Simulation summary

Within r2SCAN meta-GGA, the (101) surface of LaNiGe3 (I4mm) (no spin) is found to have a γ_surf of 1.1 J/m².
Within HSE06 hybrid DFT, B1 CaPo is found to have a theoretical minimum vertical gap between the valence and conduction bands of 2.48 eV.
orthorhombic Br3RbSr (No. 63) was studied in r2SCAN meta-GGA, where its theoretical density equals 3.68 g/cm3, its energy relative to competing phases equals 6 meV atom⁻¹ and its cohesive energy per atom equals 3.57 eV/atom.
Within AFQMC on cohesion (with the RPA's size correction), anti-Ruddlesden-Popper Ca4Sb2O (I4/mmm) is found to have an E_coh (AFQMC) of 4.04 eV/atom and a relative correlation contribution to the cohesive energy of 37.3 %.
the orthorhombic GeMnO3(140) surface (No. 62) was studied in r2SCAN meta-GGA, where its γ_surf equals 1.0 J/m².
Within r2SCAN meta-GGA, Sc8As4Se3 (C2/m) is found to have a bulk modulus of 82 GPa.
the trigonal O9Sr3Ta2Zn(01-12) surface (No. 164) was studied in r2SCAN meta-GGA, where its IP equals 5.9 eV.
Within UppASD on a fit to orders in HSE06, orthorhombic FeO3Tl (No. 62) is found to have an antiferromagnetic ordering temperature T_N taken for the spin dynamics of 593 K, a frequency of the highest-energy spin-wave excitations at 300 K of 13.2 THz and a linewidth of the highest-frequency magnons at 300 K of 1.4 THz.
the rhombohedral Co5MgTi4(0001) surface (No. 166) was studied in DFT (PBEsol), where its γ_surf equals 1.8 J/m².
Within r2SCAN meta-GGA, Ta2V3Si (P63/mmc) is found to have a net magnetic moment μ of 0.0 Bohr magnetons per atom.
Within HSE06 hybrid DFT, colquiriite-type CaF6FeLi is found to have a formation energy per atom of -3.3 eV/atom.
Within r2SCAN meta-GGA, tetragonal AgCdCuSe4Si (No. 82) is found to have a theoretical density of 5.45 g/cm3, an energy relative to competing phases of 11 meV atom⁻¹ and a cohesive energy per atom of 3.28 eV/atom.
Within r2SCAN+U, columbite-type NiO6V2 is found to have a bulk modulus of 168 GPa.
Within r2SCAN meta-GGA, tetragonal Co2MgSc3 (No. 123) is found to have a bulk modulus of 72 GPa.
Within r2SCAN meta-GGA, hexagonal Cl6OSr4 (No. 186) is found to have a net magnetic moment μ of 0.0 Bohr magnetons per atom.
rhombohedral Ca3O6Ru (No. 148) (double counting: following, kelvin: 600) was studied in r2SCAN+DMFT at 600 K, where its relative DMFT spectral weight of the magnetic ions at the poorer gap edge (taken as 0 for no gap or a gap set by a wide band) equals 0.00 %.
rhombohedral B2O6Sr3 (No. 167) was studied in diffusion Monte Carlo on cohesion (with LDA's fixed nodes, against r2SCAN), where its change in cohesive energy on going from DFT to diffusion QMC equals -0.05 eV/atom.
In experiments on Al2O3 (R-3c), the shear modulus is 160 GPa (typical, >99% Al2O3 sintered ceramic) and the Young's modulus is 386 GPa (sapphire). α-Al2O3 (No. 167) was studied in r2SCAN meta-GGA, where its shear elastic modulus equals 165 GPa and its E equals 407 GPa.
Within r2SCAN meta-GGA, orthorhombic BNa2O3Rb (No. 59) is found to have a bulk modulus of 54 GPa.
Within PBEsol+DMFT at 600 K with a fixed double counting, Fe5Co3 (Im-3m) is found to have a relative DMFT spectral weight of the magnetic ions at the poorer gap edge (taken as 0 for no gap or a gap set by a wide band) of 0.00 % and a mean persistent Fe moment (DMFT) of 2.17 Bohr magnetons.
Within r2SCAN meta-GGA, tetragonal MoN2Zr (No. 123) (no spin) is found to have a theoretical density of 8.07 g/cm3, a cohesive energy per atom of 6.26 eV/atom and a DOS at the Fermi level of 0.647 per eV per atom.
Experiment gives ClLi (NaCl structure, Fm-3m) a band gap of 9.4 eV. Within HSE06 hybrid DFT, wurtzite ClLi is found to have a theoretical E_gap of 7.4 eV.
orthorhombic AsO5P (No. 19) was studied in r2SCAN meta-GGA, where its net magnetic moment μ equals 0.0 Bohr magnetons per atom.
tetragonal As2MoNi4 (No. 136) was studied in PBEsol+DMFT at 600 K with a fixed double counting, paramagnetic, where its theoretical paramagnetic-phase band gap from dynamical mean-field theory equals 0.0 eV, its effective mass enhancement from dynamical mean-field theory equals 1.35, its Sommerfeld parameter γ per f.u. in dynamical mean-field theory (DMFT) equals 12.3 mJ/(mol K²), its largest equal-time local moment along one axis in DMFT equals 1.89 Bohr magnetons and its max. long-lived local moment m_z (DMFT, PM phase) equals 0.28 Bohr magnetons.